{"compound": "Si(100)-(2×1) surface with every surface dimer terminated by one F per atom", "system": "etch step (*Ge)(*Si)(*SiF)SiF → the surface without it + SiF2(g) (SiF2 leaving, with its neighbour's F; Ge in place of one of the site's Si neighbours), 1.18 nm² slab cell", "method": "RPBE//r2SCAN+rVV10", "remark": "r2SCAN+rVV10 missed its lab check on barriers; a spin crossing wasn't calculated; for the first to leave a perfect terrace; the products lie above the transition state; the saddle covers only part of the step", "energy barrier [eV]": 3.87, "effective activation energy Ea,eff (largest uphill climb from any state to a later one, desorption included) [eV]": 3.87}
{"compound": "phosphorus-doped oxide (PSG) with 1 P per 8 Si (Si₃₂P₄O₇₄ cell)", "system": "reaction P-O + H2O → P-OH + H-O of one molecule with one P-O bond, on average for 3 bonds taken as representative", "method": "PBE0-D3(BJ) on r2SCAN+rVV10 geometries", "remark": "barely checked against measurements; the glass is a bond-switching model; probably about 0.2 eV too low, to judge by coupled cluster on molecules; the H passes by way of another atom; at some sites a higher saddle may lie on the way; at some sites it includes the molecule's move from another atom, where it may react more easily", "activation energy relative to the molecule's lowest-energy state next to the bond [eV]": 1.80}
{"compound": "H-covered Si(001)-2×1, with its top layer of Ge", "system": "reaction H* + H* → H2(g) (recombinative desorption; both atoms leave one Ge atom) with both atoms from the first of two neighbouring top atoms that aren't dimerised (GeH-H and GeH-H), in-plane supercell area 2.36 nm²", "method": "ωB97M-V//r2SCAN+rVV10 with a CCSD(T) cluster correction", "remark": "r2SCAN+rVV10 missed its lab check on barriers", "activation energy Ea [eV]": 1.80, "Ea,rev (from adsorbed products) [eV]": 0.45}
{"compound": "hydroxylated monoclinic ZrO₂(001) with 7.5×10¹⁴ cm⁻² bridging OH groups", "system": "reaction O-H* + AlEt3 → O-AlEt2* + C2H6 (first ligand exchange), in-plane supercell area 1.07 nm²", "method": "ωB97M-V//r2SCAN+rVV10", "remark": "r2SCAN+rVV10 missed its lab check on barriers", "activation barrier relative to the adsorbed state [eV]": 0.48, "energy of the transition state above the separated reactants [eV]": -1.51, "Ea,rev (from adsorbed products) [eV]": 1.31, "maximum uphill energy along the full pathway through desorption, from any state to any later one [eV]": 0.48}
{"compound": "glassy In₂O₃", "system": "reaction In-O + H2O → In-OH + H-O of one molecule with one In-O bond, via the lowest-energy TS located among the bonds studied", "method": "r2SCAN+rVV10", "remark": "barely checked against measurements; a learned potential made the glass; probably about 0.2 eV too low, to judge by coupled cluster on molecules; the search is unsure in glasses with a metal; the molecule may have easier ways to react; the attacked bond doesn't fully break", "activation energy relative to the molecule's lowest-energy state next to the bond [eV]": 0.46}
{"compound": "OH-terminated amorphous Ta₂O₅ (4.7 OH/nm²)", "system": "reaction O-H* + AlMe3 → O-AlMe2* + CH4 (first ligand exchange), in-plane supercell area 1.27 nm²", "method": "rev-vdW-DF2//r2SCAN+rVV10", "remark": "r2SCAN+rVV10 missed its lab check on barriers; one patch of a glass that a learned potential made", "activation barrier relative to the adsorbed state [eV]": 0.17, "energy of the transition state above the separated reactants [eV]": -1.30, "Ea,rev (from adsorbed products) [eV]": 1.58}
{"compound": "TiN(111), with a full layer of O in the places of the next N, and H on one O in three", "system": "reaction O-H* + SiMe3(NMe2) → O-SiMe3* + HNMe2 (first ligand exchange), 0.93 nm² cell", "method": "RPBE//r2SCAN+rVV10", "remark": "r2SCAN+rVV10 missed its lab check on barriers; a higher saddle may lie on the way; the saddle covers only a later part of the step", "energy barrier measured from an intermediate [eV]": 1.86, "energy of the transition state above the separated reactants [eV]": 1.97, "Ea,rev (from adsorbed products) [eV]": 1.78, "maximum uphill energy along the full pathway through desorption, from any state to any later one [eV]": 1.97}
{"compound": "GaN(0001) with co-adsorbed H on surrounding sites", "system": "reaction H2(g) + CH3* → H* + CH4(g) (exchange with a surface group; the molecule's H atom bonds to the surface group's C atom, and the rest of the molecule stays on the surface) at a surface Ga atom, three out of four top-layer atoms carry H, as does an Ga next to the site, 1.05 nm² simulation cell", "method": "ωB97M-V//r2SCAN+rVV10", "remark": "not checked against measurements", "activation barrier relative to the adsorbed state [eV]": 1.14, "energy of the transition state above the separated reactants [eV]": 0.87, "Ea,rev (from adsorbed products) [eV]": 1.40, "maximum uphill energy along the full pathway through desorption, from any state to any later one [eV]": 1.14}
{"compound": "bare Mo(110) surface", "system": "reaction MoOF4 → MoF4* + O* at a full inhibitor layer of acetylacetone (enol) (bound by Hacac → C5H7O2* + ½ H2; 3.3 per nm²), in-plane cell area 1.54 nm²", "method": "rev-vdW-DF2//r2SCAN+rVV10", "remark": "not checked against measurements; from a constrained structure, not a true saddle; the adsorbed precursor is ionized, so this holds only at about one per cell", "activation energy from the adsorbed state [eV]": 1.55}
{"compound": "amorphous MgSiO3", "system": "reaction Si-O + HF → Si-F + H-O of one molecule with one Si-O bond, at one 1.61 Å bond picked as typical, with the attacked Si bonded to 4 O, and the leaving O to 2 Si and 1 Mg at angles of 126° and 130° to the bond", "method": "PBE0-D3(BJ) on r2SCAN+rVV10 geometries", "remark": "barely checked against measurements; a learned potential made the glass; other bonds change too; probably about 0.2 eV too low, to judge by coupled cluster on molecules; the search is unsure in glasses with a metal; includes the molecule's move from another atom, where it may react more easily; the attacked bond doesn't fully break; a higher saddle may lie on the way", "activation energy relative to the molecule's lowest-energy state next to the bond [eV]": 1.45}
{"compound": "amorphous Si3N4 with 4.3 NH2 and 4.3 NH per nm²", "system": "reaction ethanedithiol → C2H5S2* + H* (by S-H scission, opening one of the surface's Si-N bonds; ethanedithiol = 1,2-ethanedithiol), 1.16 nm² cell", "method": "ωB97M-V//r2SCAN+rVV10", "remark": "r2SCAN+rVV10 missed its lab check on barriers; a lower path may exist; its edge-sharing tetrahedra may be unusually reactive; one patch of a glass that a learned potential made; the slab has a lower form", "activation energy from the adsorbed state [eV]": 0.77, "saddle-point energy relative to the isolated reactants [eV]": -0.04}
{"compound": "a-Al₂O₃ with a surface OH coverage of 7.2 per nm²", "system": "reaction C3H9Si* + H2 → C3H10Si + H* at a full inhibitor layer of hexamethyldisilazane (bound by SiMe3(NHSiMe3) + H* → SiC3H9* + SiC3H11N; 2.7 per nm²), in-plane cell area 1.11 nm²", "method": "rev-vdW-DF2//r2SCAN+rVV10", "remark": "r2SCAN+rVV10 missed its lab check on layers' densities and losses; one patch of a glass that a learned potential made; the slab has a lower form", "activation energy from the adsorbed state [eV]": 2.18, "saddle-point energy relative to the isolated reactants [eV]": 2.13, "ΔEr for forming the adsorbed products from the non-interacting reactants [eV]": 1.00, "energy of the separated products relative to the separated reactants [eV]": 1.25, "energy required to desorb the gaseous product [eV]": 0.25}
{"compound": "bare Ru(0001)", "system": "reaction MoCl5 → MoCl4* + Cl* at a full inhibitor layer of acetic acid (bound by AcOH → C2H3O2* + ½ H2; 7.6 per nm²), 1.57 nm² cell", "method": "r2SCAN+rVV10", "remark": "not checked against measurements; the adsorbed precursor is ionized, so this holds only at about one per cell; the inhibitors move aside, over an unknown barrier", "activation energy from the adsorbed state [eV]": 2.22}
{"compound": "hydrogen-covered AlN(0001)", "system": "reaction GaH(g) + H* → GaH2* (insertion in a surface bond) at a surface Al atom, three out of four top-layer atoms carry H, 1.00 nm² simulation cell", "method": "rev-vdW-DF2//r2SCAN+rVV10", "remark": "not checked against measurements", "activation barrier relative to the adsorbed state [eV]": 1.30, "energy of the transition state above the separated reactants [eV]": -1.22, "reverse activation energy [eV]": 1.30}
{"compound": "fluorine-terminated m-HfO₂(-111) with a F surface density of 18.3 nm⁻²", "system": "ligand transfer F* + SiCl3(CH3) → Cl* + SiFCl2(CH3), which hands Cl to a top Hf atom (originally bonded to 5 F and 3 O), 1.31 nm² slab cell", "method": "RPBE//r2SCAN+rVV10", "remark": "r2SCAN+rVV10 missed its lab check on barriers; the starting site has a lower form; the surface is metastable, as it has a lower form", "activation barrier relative to the adsorbed state [eV]": 1.56, "ΔETS (relative to the separated reactants) [eV]": 1.89, "reverse activation barrier relative to the adsorbed products [eV]": 0.63}
{"compound": "hydroxylated α-quartz SiO₂(0001) (9.7 geminal silanols/nm²)", "system": "etch step (*O)Si(OH)3 + HF(g) → *OH + SiF(OH)3(g) (HF breaking the last Si-O back bond; once the site has reacted with 1 H2O), A_cell = 1.44 nm²", "method": "RPBE//r2SCAN+rVV10", "remark": "r2SCAN+rVV10 missed its lab check on barriers", "activation barrier relative to the adsorbed reactants [eV]": 1.46, "ΔETS vs. isolated reactants [eV]": 1.38, "Ea,rev (from adsorbed products) [eV]": 2.36, "largest forward energy span between any two states of the reaction profile, including desorption [eV]": 1.46}